compound  system  functional  remark  shortest bond length Si-Ni [Å]  longest bond length Si-Ni [Å]  bond length Si-Si [Å]  bond length Si-N (to the adsorbate) [Å]
bare NiSi(010), in the setting Pnma, whose b is the shortest axis  surface Si atom (bonded to 5 Ni and Si, and to N of the adsorbate; 1.6 Å below the adsorbate-free surface's top heavy atom) beside reacted NF3 (split into N (on Ni and Si) and 3 × F (on Si)), coverage 0.89 per nm²  r2SCAN+rVV10  the thin slab distorts; the surface is metastable, as it has a lower form; other products may be lower  2.27  2.41  2.61  1.79